* LiBiO$_{3}$ (lithium bismuthate) (No. 167), -1% biaxial strain parallel to (0001): DFT-PBE E$_{strained}$ − E$_{unstrained}$ 1.732 meV atom⁻¹, average in-plane normal stress (+ tensile, − compressive) -2.064 GPa
* HgZnS$_{2}$ (No. 8), -0.75% biaxial strain parallel to (010): PBEsol+D3(BJ) E$_{strained}$ − E$_{unstrained}$ 0.632 meV atom⁻¹, average in-plane normal stress (+ tensile, − compressive) -0.611 GPa
* Sn$_{4}$SeTe$_{3}$ (No. 123), -1.5% biaxial strain parallel to (001): DFT-PBEsol (remark: doubtful) E$_{strained}$ − E$_{unstrained}$ 6.470 meV atom⁻¹
* Si$_{4}$CGe$_{3}$ (No. 38), +1.5% [100] uniaxial strain: PET-OMAD-S (machine-learned potential) E$_{strained}$ − E$_{unstrained}$ 1.653 meV atom⁻¹, σ (uniaxial, tension positive) 1.948 GPa
* SeS$_{2}$ (selenium disulfide) (No. 5), -2% biaxial strain parallel to (010): PET-MAD-S 1.6+D3(BJ) (machine-learned potential) (remark: doubtful: it relaxed to a cell whose proportions differ from the given one's by over 8%) E$_{strained}$ − E$_{unstrained}$ 2.790 meV atom⁻¹, average in-plane normal stress (+ tensile, − compressive) -0.932 GPa
* Zr$_{2}$TiPtSi$_{4}$ (No. 6), (001) plane strained biaxially by +2%, remaining dimensions unchanged: PET-MAD-S 1.6 (machine-learned potential) E$_{strained}$ − E$_{unstrained}$ 13.22 meV atom⁻¹, average in-plane normal stress (+ tensile, − compressive) 6.142 GPa
* hexagonal BaTiO3 (P63/mmc), +2% uniaxial strain along [1-100]: DFT (r2SCAN) E$_{strained}$ − E$_{unstrained}$ 3.762 meV atom⁻¹, σ (uniaxial, tension positive) 4.502 GPa
* MoN (P63/mmc), -0.8% biaxial strain in the (10-10) plane: PET-OMat-S (machine-learned potential) E$_{strained}$ − E$_{unstrained}$ 2.791 meV atom⁻¹, average in-plane normal stress (+ tensile, − compressive) -5.661 GPa
* NaMgAs (No. 129), -0.75% biaxial strain parallel to (001): PET-OMAD-S (machine-learned potential) E$_{strained}$ − E$_{unstrained}$ 0.589 meV atom⁻¹, average in-plane normal stress (+ tensile, − compressive) -0.568 GPa
* AgAl (No. 187), -0.8% biaxial strain parallel to (0001): PET-OMat-S (machine-learned potential) E$_{strained}$ − E$_{unstrained}$ 0.820 meV atom⁻¹, average in-plane normal stress (+ tensile, − compressive) -0.983 GPa
* Hf$_{2}$TiVO$_{8}$ (No. 10), +3% [001]/[010] shear strain: SevenNet-0 (machine-learned potential) E$_{strained}$ − E$_{unstrained}$ 2.563 meV atom⁻¹, shear stress 2.369 GPa
* cubic perovskite PbSnO3 (Pm-3m), +2% uniaxial strain along [001]: DFT-PBEsol E$_{strained}$ − E$_{unstrained}$ 3.655 meV atom⁻¹, σ (uniaxial, tension positive) 4.457 GPa
* zeta-dimanganese nitride, under uniaxial strain of +2.4% in the [001] direction, other dimensions fixed: PET-OMat-S (machine-learned potential) E$_{strained}$ − E$_{unstrained}$ 4.143 meV atom⁻¹, σ (uniaxial, tension positive) 5.524 GPa
* Bi$_{2}$Te$_{2}$Se, two-dimensional crystal, in-plane strain: +2.4%, biaxial: DFT-PBE E$_{strained}$ − E$_{unstrained}$ 7.584 meV atom⁻¹, average in-plane stress (tensile positive) 1.615 N/m
* FeSi2 (P4/mmm), -0.75% uniaxial strain along [100]: PET-OMat-S (machine-learned potential) E$_{strained}$ − E$_{unstrained}$ 0.703 meV atom⁻¹, σ (uniaxial, tension positive) -2.345 GPa
* TlGaSeTe (No. 187), +3% biaxial strain parallel to (0001): PBE+D3(BJ) E$_{strained}$ − E$_{unstrained}$ 10.74 meV atom⁻¹, average in-plane normal stress (+ tensile, − compressive) 1.852 GPa
* CaYPS (No. 123), -1.6% biaxial strain parallel to (100): MACE-MPA-0 (machine-learned potential) E$_{strained}$ − E$_{unstrained}$ 5.229 meV atom⁻¹, average in-plane normal stress (+ tensile, − compressive) -2.328 GPa
* rutile stannic oxide, +2.4% [100]/[001] shear strain: rigid-ion Morse (force field) E$_{strained}$ − E$_{unstrained}$ 2.707 meV atom⁻¹, shear stress 3.002 GPa
* TaNbAsP (Imm2), -0.5% biaxial strain in the (100) plane: SevenNet-0 (machine-learned potential) E$_{strained}$ − E$_{unstrained}$ 0.744 meV atom⁻¹, average in-plane normal stress (+ tensile, − compressive) -1.400 GPa
* α-quartz SiO2 (P3221), +1.6% biaxial strain in the (0001) plane, other dimensions held: PET-OMat-S+D3(BJ) (machine-learned potential) E$_{strained}$ − E$_{unstrained}$ 1.977 meV atom⁻¹, average in-plane normal stress (+ tensile, − compressive) 1.556 GPa
* TlGaS$_{2}$ (thallium gallium sulfide), two-dimensional crystal, in-plane strain: +2%, biaxial: DFT (r2SCAN) E$_{strained}$ − E$_{unstrained}$ 5.931 meV atom⁻¹, average in-plane stress (tensile positive) 1.607 N/m
* GaAl$_{5}$Sb$_{6}$ (No. 6), +1.12% [010]/[100] shear strain: DFT-PBEsol E$_{strained}$ − E$_{unstrained}$ 0.362 meV atom⁻¹, shear stress 0.353 GPa
* Na$_{2}$TaNbO$_{6}$ (No. 146), +2% biaxial strain parallel to (0001): DFT (LDA) E$_{strained}$ − E$_{unstrained}$ 8.967 meV atom⁻¹, average in-plane normal stress (+ tensile, − compressive) 5.948 GPa
* Sn6Ge3Si (R3m), +1.6% biaxial strain in the (0001) plane, other dimensions held: GFN1-xTB (tight binding) E$_{strained}$ − E$_{unstrained}$ 5.792 meV atom⁻¹, average in-plane normal stress (+ tensile, − compressive) 1.858 GPa